Calculated properties

[HSE06 on r2SCAN geometries] β-Ga2O3 (space group C2/m) doped with 1.6×10²¹ cm⁻³ Se (4.17% substitution on the Ga sublattice), dopants: neutral and periodic, site neighbors: 4 O, lattice: undoped r2SCAN, site symmetry: m, SOC: off (remark: not checked against measurements; another form is close in energy, and other methods may prefer it): mean energy of the majority-spin Se p level in the conduction band (above the valence band edge) = 5.98 eV, bottom of the majority-spin Se p level in the conduction band (above the valence band edge) = 5.58 eV, top of the majority-spin Se p level in the conduction band (above the valence band edge) = 6.27 eV, filling of the majority-spin Se p level in the conduction band = 0.0 %, share on Se of the majority-spin Se p level in the conduction band = 41 %
[harmonic transition-state theory on RPBE//rev-vdW-DF2] the reaction N(CH3)2* → CH3NCH2* + H* on Si-terminated Mo3Si(110) precovered with 11.8 O per nm², 1.35 nm² cell (remark: the surface itself rearranges; the layer has a lower arrangement that the search missed): lg(k_fwd/s⁻¹) at 200 °C = 2.6, lg(k_fwd/s⁻¹) at 300 °C = 4.3, lg(k_fwd/s⁻¹) at 400 °C = 5.5
[DD-r2SCAN] monoclinic O2Zr (P21/c), technetium substitutional on zirconium, total spin moment of 2 μB in the -3 charge state and 1 μB in the -4 charge state, with a metastable structure in the -3 charge state (remark: one charge is never the lowest (negative U); the host also self-traps holes; such values missed their lab check): vertical optical emission energy, defect to valence band, charge -4 before capture = 3.81 eV
[r²SCAN] rhombohedral AlLaO3, hafnium substitutional on aluminum neighboring a nitrogen substitutional on oxygen, charge +2, C1 symmetry, local vibrational mode: the only one found about its light atoms (remark: its lab check passed, but had no case like this): harmonic ¹⁴N → ¹⁵N isotope shift for the defect N atom = -14.8 cm^-1
[RPBE//rev-vdW-DF2] Ir(C2H4)2Cp adsorbed on Ir(211) precovered with 5.5 H per nm², supercell area of 1.82 nm² (remark: the same calculation in rev-vdW-DF2 missed its lab check on clean surfaces): formation energy (against Ir(C2H4)2Cp(g)) = -0.24 eV, adsorption energy difference from the bare surface (positive if weaker) = 2.11 eV
[CCSD(T)//ωB97X-D3(BJ)] the gas-phase addition WOF4 + Si2H6 → W(SiH3O)(SiH3)F4 (remark: not checked against measurements): heat of reaction ΔH at 298 K = 20.3 kJ/mol
[r²SCAN] AlRh (Pm-3m), vacancy-mediated zinc diffusion, on the Rh sublattice, in a pair with one Rh vacancy: QTAIM (Bader) net atomic charge of Zn at the saddle point = -0.64 e, magnetic moment of Zn at the transition state = 0 μB, defect relaxation volume in the saddle-point configuration = 5.1 Å³, nearest zinc-aluminum distance at the transition state = 2.60 Å, nearest zinc-rhodium distance at the transition state = 2.90 Å
[optB88-vdW//rev-vdW-DF2] the reaction Rh(hfac)(CO)2* + O* → Rh(CF3C(O)CC(CF3)O)(CO)2* + OH* on Rh(211) precovered with 5.6 O per nm², 1.78 nm² cell, hfac: hexafluoroacetylacetonate (remark: the same calculation in rev-vdW-DF2 missed its lab check on clean surfaces' barriers; it binds differently on the clean surface; the clean surface's cell may differ in width): change in transition-state energy from the clean surface, with both energies relative to the gas = 2.47 eV
[r2SCAN+rVV10//rev-vdW-DF2] CH2CHNCH/NiAl(100) (Al-terminated) (remark: the same calculation in rev-vdW-DF2 missed its lab check): formation energy w.r.t. CH4(g) + NH3(g) + H2(g) = 2.94 eV
[optB88-vdW//rev-vdW-DF2] NH3 adsorbed on Mo(321) already carrying 1.2 C6H6 adsorbates per square nanometre, supercell area of 1.67 nm² (remark: the same calculation in rev-vdW-DF2 missed its lab check on clean surfaces): adsorption energy, with more negative values meaning stronger binding = -1.10 eV
[ωB97M(2) with measured sublimation enthalpies] the reaction Ru(acac)2(CO)2(g) → Ru(s) + 6 CH2CO(g) + H2(g), acac: acetylacetonate (remark: the same calculation in ωB97M-V missed its lab check): ΔH_r at 298 K = 8.62 eV
[ωB97M-V/SMD//B3LYP-D4] the transition state in the aqueous cleavage of the Sn-O bond of Sn(OH)3-OSn(OH)3 (a cluster model of SnO2) by acid hydrolysis with H3O⁺, 4 further explicit waters, etchant at 1 mol/L, hydrolysis; at this point: Sn-O breaks and 2 H transfers: Wiberg bond order between the central Sn and the leaving O = 0.18, IAO-derived charge of the tin center = 1.97 e, net atomic charge of the leaving O from IAO population analysis = -0.74 e
[PBEsol + non-self-consistent spin-orbit coupling] Pt (Fm-3m), freestanding 0.68 nm (111) film, 3 atomic layers thick, top surface covered by an ordered oxygen overlayer at 7.5 atoms nm⁻², T = 300 K, current ∥ [10-1] (remark: not checked against measurements): ballistic-limit G/W (chemical potential shift Δμ = -0.2 eV) = 8.57 G₀/nm, ballistic-limit G/W (chemical potential shift Δμ = -0.1 eV) = 7.95 G₀/nm, ballistic-limit G/W (chemical potential shift Δμ = +0.1 eV) = 8.88 G₀/nm, ballistic-limit G/W (chemical potential shift Δμ = +0.2 eV) = 8.24 G₀/nm
[r²SCAN] amorphous In-Zn oxide (In:Zn = 1:2), 12 O atoms (those within 4 Å of the defect) at an O vacancy holding one H (charge -1; as H on metal; the missing O was bonded to 3 In and 2 Zn; nearest metals In at 1.8 Å, Zn at 2.1 Å, In at 2.3 Å, In at 2.8 Å and Zn at 2.9 Å) (remark: not checked against measurements; a learned potential made the glass; it may ionize in a larger cell; metals trap two of the electrons, and in HSE06 such forms are almost never as stable as charge +1; without the cell's charged background, about 0.2 eV higher per unit of positive charge): mean O 1s binding energy shift in the initial-state approximation, relative to the same atoms without the defect = 0.13 eV
[ωB97M-V//r2SCAN+rVV10] clean InSb(110) surface, reaction PH2C(CH3)3(g) → PHC(CH3)3* + H* (dissociative adsorption; PHC(CH3)3 goes to the In atom and H to the Sb atom) at two bonded surface atoms (bare In and bare Sb), 1.80 nm² supercell (remark: not checked against measurements): adsorption energy before reaction (negative if bound) = -1.10 eV, energy change on going from the separated reactants to the product = -0.39 eV
[RPBE//r2SCAN+rVV10] F/H-terminated AlN(10-10) (one F per surface Al, one H per surface N), etch step *AlF + *N + HF(g) + H2O(g) → *AlF-F + *N-H + H2O(g), where F is shared with Al (HF splitting its H-F bond over AlF and N, with H2O as the proton's relay), cell area 0.93 nm² (remark: not checked against measurements): activation energy E_a with respect to the adsorbed reactant state = 2.99 eV, relative TS energy (separated reactants = 0) = 2.47 eV, reverse barrier height measured from the adsorbed product state = 0.44 eV
[r²SCAN] amorphous Ga-Zn oxide (Ga:Zn = 1:5), Zn atom (with a share of the trapped electrons; neighbours O at 1.99, 2.15 and 2.16 Å; nearest metal Zn at 2.76 Å; 1.79 Å from the defect) at an O vacancy (charge 0; the missing O was bonded to 4 Zn; nearest metals Zn at 1.5 Å, Zn at 1.8 Å, Zn at 1.9 Å, Zn at 2.5 Å and Zn at 3.3 Å) (remark: a learned potential made the glass): s-electron gain inside the atomic sphere vs. the same atom with no defect = 0.09
[HISS] As on Ga's site with added H near the interface of Al2O3 on As-terminated In0.5Ga0.5As(001), at a depth of 2.3 Å in In0.5Ga0.5As, measured from interface 1 between its upper As-terminated (001) face and Al2O3 (remark: one site in one model; shallow levels aren't counted): stable charge state for E_F from E_V to E_C in In0.5Ga0.5As = 1 e
[r²SCAN] Si2V (P6222), diffusion of interstitial sulfur, on the way S takes a site of Si and pushes that atom out, at the highest saddle for diffusion within the (001) plane, S next to 2 V and 6 Si: ħω of S (softer of two modes perpendicular to the path, fixed host) = 43 meV, higher vibrational energy ħω of S perpendicular to the migration path (host atoms fixed) = 63 meV
[rev-vdW-DF2] the reaction Si2H6* → 2 SiH3* on Si-terminated tetragonal MoSi2(112) precovered with 4.0 N(CH3)2 per nm², 1.24 nm² cell (remark: the barrier may be too high, as the path starts above the reactants' lowest state): d_TS(Si–Si) of the breaking bond = 2.63 Å, ν_imag of the transition state (magnitude, slab frozen) = 169 cm^-1, transition-state net Bader charge of the adsorbate = -0.02 e, ZPVE correction to the forward barrier height = 0.01 eV
[HISS] O vacancy decorated with 2 H near the interface of amorphous HfO2 on amorphous SiO2 (model no. 2), a-HfO2 side of interface 1, d = 1.0 Å (remark: one site in one model; a lower structure may be missing; the passivant doesn't stay bonded at the defect; a nearby site is lower; a lower state of another sort isn't counted; not checked against measurements): energy of reaction for passivation, atoms referenced to H2 molecules, Fermi energy at midgap of a-HfO2 (negative = exothermic) = -0.72 eV
[r2SCAN+rVV10] HfCp(NMe2)3 adsorbed on bare In0.5Ga0.5As(110), molecular adsorbate, areal density 0.51 nm⁻² (remark: the alloy is an ordered stand-in): shortest bond from adsorbate Hf to surface As = 3.27 Å, shortest bond from adsorbate N to surface Ga = 2.04 Å, maximum change in Hf–N bond length upon adsorption = 0.273 Å, maximum change in Hf–C bond length upon adsorption = -0.047 Å, maximum change in C–N bond length upon adsorption = 0.029 Å
[ωB97X-D3(BJ)] gas-phase oxidative addition of H2O to Ir(Me-amd)(CO) to give IrH(Me-amd)(OH)(CO), Me-amd: N,N'-dimethylacetamidinate: q_Hirshfeld(Ir) in the first reactant = 0.06 e, length of the oxygen–hydrogen bond that reacts in the second reactant = 0.96 Å, O-H Mayer BO (reacting bond, reactant 2) = 1.00, net atomic charge of O in the second reactant from Hirshfeld analysis = -0.33 e
[r2SCAN+rVV10] unsupported (01-11) film of hexagonal (P-3m1) La2O3, 6 cation layers thick, 2×1, each face 3 × (O → 2 F) per 55 Å² cell, cell for indices 3.9 × 3.9 × 6.1 Å (remark: not checked against measurements): cation Bader charge averaged over cation layer 1 on both sides (layer 1 = outermost) = 2.19 e, cation Bader charge averaged over cation layer 2 on both sides (layer 1 = outermost) = 2.11 e, cation Bader charge averaged over cation layer 3 on both sides (layer 1 = outermost) = 2.08 e
[B3LYP-D4/C-PCM] first transition state in the aqueous cleavage of the Ge-O bond of Ge(GeH3)3-OGeH3 (a cluster model of germanium's native oxide) by HF with H3O⁺, 3 further explicit waters, etchant at 1 mol/L, its parts already together, associative path; at this point: Ge-F forms and H transfer: interatomic distance r(Ge-O) for the bond to the departing group = 2.100 Å, magnitude of the imaginary vibrational frequency = 77 cm^-1, germanium–fluorine separation along the forming bond = 2.247 Å, angle between the forming bond and the leaving-group bond = 179 °
[HSE06 on r2SCAN geometries] amorphous 3:2:1 indium-gallium-zinc oxide, O atom (bonded to 3 In and 1 Zn; 3.35 Å from the defect) at an O vacancy (charge 0; the missing O was bonded to 1 In and 2 Ga; nearest metals Ga at 1.5 Å, In at 1.9 Å, Ga at 2.2 Å, Ga at 3.4 Å and Ga at 3.5 Å) (remark: such values missed their lab check; a learned potential made the glass): ¹⁷O quadrupole coupling constant (C_Q) = -2.42 MHz
[rev-vdW-DF2] sublimation La2(OtBu)2(C5H5)4(s) → La2(OtBu)2(C5H5)4(g), molecular solid, space group: P21/c, formula units per primitive cell: 2, packing: hypothetical, from the Er analog (remark: this method missed its lab check on differences between like compounds; probably too high, as the crystal has no thermal expansion or disorder; a very soft mode may overstate the entropy and pressure): S_gas − S_solid at 298 K and 1 bar = 256 J/(mol K)
[r²SCAN] Sc-doped polar orthorhombic ZrO2 (Pca2₁) with Sc on 12.5% of cation sites and charge-compensating vacancies on 3.12% of O sites, biaxially strained (+2%) (001) film, single Zr28Sc4O62 SQS, coherent polarization reversal by exchange of the polar and nonpolar spacer layers (remark: the same calculation in r2SCAN+rVV10 missed its lab check; the polar phase is strongly distorted; real films switch at far lower fields): intrinsic switching field from the maximum slope of the energy path, forward = 4.1 MV/cm, intrinsic coercive field from max. dE/dP along the path, backward switching = 1.9 MV/cm
[HSE] GaN, technetium substitutional on gallium, charge +2, spin 1, about C3v symmetry, nucleus: Ga with 4 N at 1.92 to 2.02 Å, 3.24 Å from the atom with the most spin, mean of 6 alike: nuclear quadrupole coupling constant (NQCC) of gallium-69 = 28.5 MHz, EFG asymmetry (V_xx − V_yy)/V_zz = 0.17, local spin population from Voronoi analysis = 0.012 electrons, s-projected spin magnetization within the atom's PAW sphere = 0.003 electrons, integrated p spin density inside the atomic PAW sphere = 0.009 electrons, N_d↑ − N_d↓ in the atom's PAW sphere = 0.001 electrons
[rev-vdW-DF2] CH2CNCH2* → CH2NCCH* + H*, Al/Cu-terminated η2-CuAl(001), axes b < c < a: r(C···H) of the scissile bond in the transition structure = 1.48 Å, ν_imag of the transition state (magnitude, slab frozen) = 1106 cm^-1, transition-state net Bader charge of the adsorbate = -1.61 e, ZPVE correction to the forward barrier height = -0.23 eV
[r2SCAN+rVV10] MgF2(110), reaction Mg* + THF(g) → Mg(THF)* at a top Mg atom (originally bonded to 5 F), 1.58 nm² cell (remark: not checked against measurements): ligand-uptake reaction energy = -1.43 eV
[r2SCAN+rVV10] I-Si(100) surface (2×1, 1 I on each dimer atom), etch step (*Si)2(*SiI)SiI + H2O(g) → (*Si)2(*SiI)Si(OH) + HI(g) (H2O replacing I), cell area 1.18 nm² (remark: includes the strain of a crowded layer): zero-point contribution to the activation barrier measured from the adsorbed reactant = 0.03 eV, ZPE correction to the transition-state energy relative to the separated reactants = 0.06 eV, ZPE(adsorbed reactant state) − ZPE(separated reactants) = 0.03 eV, zero-point contribution to ΔE_rxn from separated reactants to separated products = -0.08 eV